HSE06 hybrid DFT run on lithium mercury thallium oxide (LiHg2TlO4) in I-42m finished: calculated electronic band gap = 0.5 eV